Q: What does DFT (r2SCAN) give for Ru₂CoNiAl₄ (Immm)?
A: The formation energy is -0.7 eV/atom.

Task: estimate the PET-OMat-S (machine-learned potential) result for Fe₅Pt₄Ni (P4/mmm).
Answer: formation energy -0.2 eV/atom

Task: estimate the PET-OMat-S (machine-learned potential) result for MnFe₂In₃ (Cmmm).
Answer: formation energy 0.3 eV/atom

Q: What does DFT (r2SCAN) give for Cs₂InCrBr₆ (Fm3̄m) (remark: not the ground state)?
A: The formation energy is -1.6 eV/atom.